Computed values

At the RPA@r2SCAN level, AgPd5Cd2 (I4/mmm) (remark: doubtful: the cell and its end members may not have kept one structure) shows an alloy formation enthalpy from the Pm-3m parent compounds Ag3Cd and Pd3Cd of -35.17 meV/atom.